First-principles data

Sc5As4Se [Immm] / DFT-PBEsol / density of states within about 0.2 eV of the Fermi level: 0.202 states/eV per atom
2H-tantalum disulfide [P6$_{3}$/mmc, no. 194], [1-100] axis strained uniaxially by +1.2% / rVV10 / density of states within about 0.2 eV of the Fermi level: 0.838 states/eV per atom / energy relative to the unstrained cell: 1.538 meV/atom / uniaxial stress, positive in tension: 1.958 GPa
Ag$_{2}$Pd$_{5}$Te [I4mm, no. 107], [001] axis strained uniaxially by +2.4% / DFT-r2SCAN / density of states within about 0.2 eV of the Fermi level: 0.413 states/eV per atom / energy relative to the unstrained cell: 1.818 meV/atom / uniaxial stress, positive in tension: 1.304 GPa
iron diboride [P6/mmm, no. 191] / DFT-PBEsol / density of states within about 0.2 eV of the Fermi level: 0.691 states/eV per atom / mean Fermi velocity: 3.192 10⁵ m/s / spin polarisation near the Fermi level: -50.80 % / shear modulus (Hill average): 142.1 GPa / Young's modulus (Hill average): 369.6 GPa / elastic constant C11: 582.2 GPa
Nb6FeAl2 [P-62m] / r²SCAN+rVV10 / density of states within about 0.2 eV of the Fermi level: 0.639 states/eV per atom
hydrogen iodide [Fm-3m, no. 225], 1.5 GPa / r²SCAN+rVV10 / density of states within about 0.2 eV of the Fermi level: 0.526 states/eV per atom / mean Fermi velocity: 5.514 10⁵ m/s
TaRuCo2 [I4/mmm], +1.6% biaxial strain in the (001) plane, other dimensions held / DFT-PBEsol / density of states within about 0.2 eV of the Fermi level: 0.923 states/eV per atom / mean Fermi velocity: 2.728 10⁵ m/s / energy relative to the unstrained cell: 12.66 meV/atom / mean in-plane stress, positive in tension: 9.682 GPa
Ge$_{2}$NbSi$_{2}$W [C2/m, no. 12], 2.5 GPa / DFT-PBEsol / density of states within about 0.2 eV of the Fermi level: 0.256 states/eV per atom
AlAsHf$_{3}$ [Cmcm, no. 63] / DFT-r2SCAN / density of states within about 0.2 eV of the Fermi level: 0.569 states/eV per atom / shear modulus (Hill average): 49.03 GPa / Young's modulus (Hill average): 129.2 GPa / Poisson's ratio (Hill average): 0.317 / longitudinal speed of sound in a polycrystal: 4.249 km/s / transverse speed of sound in a polycrystal: 2.197 km/s
SnGe2 [P6222] / DFT-HSE06 / density of states within about 0.2 eV of the Fermi level: 0.440 states/eV per atom
D022 vanadium trialuminide / HISS / density of states within about 0.2 eV of the Fermi level: 0.134 states/eV per atom
RuCo2NiAl4 [P4/mmm], +1.2% biaxial strain in the (100) plane / DFT-PBEsol / density of states within about 0.2 eV of the Fermi level: 0.475 states/eV per atom / largest spin moment on one atom: 0.125 μB / energy relative to the unstrained cell: 3.271 meV/atom / mean in-plane stress, positive in tension: 3.689 GPa
C$_{4}$Cr$_{3}$Nb [Pm-3m, no. 221], (001) in-plane biaxial strain of -3%, no out-of-plane cell relaxation / DFT-r2SCAN / density of states within about 0.2 eV of the Fermi level: 0.545 states/eV per atom / spin polarisation near the Fermi level: 72.89 % / largest spin moment on one atom: 2.023 μB
ReRu3 [P63/mmc] / WC (remark: doubtful) / density of states within about 0.2 eV of the Fermi level: 0.681 states/eV per atom
Au4Ge [I4/m] / BEEF-vdW / density of states within about 0.2 eV of the Fermi level: 0.383 states/eV per atom
Rh3IrAl4 [P4/mmm], at 10 GPa / TM / density of states within about 0.2 eV of the Fermi level: 0.248 states/eV per atom